First-principles data

Q: What does r2SCAN give for orthorhombic LuPb$_{3}$ (Pmma)?
A: The crystallographic density D$_{x}$ is 11.39 g/cm^3, the E$_{compound}$ − E$_{competing}$ phases is 51 meV per atom, the cohesive energy per atom is 3.41 eV/atom and the N(E$_{F}$) is 0.43 per eV per atom.

Task: estimate the r2SCAN result for hexagonal BaCuAs (P-6m2).
Answer: E$_{f}$ -0.90 eV/atom

Q: What does HSE06 give for BiOsO4 (C2/c)?
A: The total magnetic moment per atom is 0.00 μB per atom.

Q: What does r2SCAN+rVV10 give for rhombohedral NiAlO$_{3}$ (R3)?
A: The total magnetic moment per atom is 0.20 μB per atom.